Computed values

According to GGA-PBEsol, Zn2Mg3Se5 in I-4m2, #119 (uniaxial ε_[110] = +3%, ε⊥ = 0) has a lowest optical phonon at the zone centre (negative if imaginary) of 47.45 cm⁻¹, a mean electronic relative permittivity of 5.714 and a long-wavelength refractive index (mean over directions) of 2.390.

At the HSE06+D3 level, GaPSe4 in P-42c, #112 (remark: without LO-TO splitting) shows a highest zone-center phonon frequency of 465 cm⁻¹.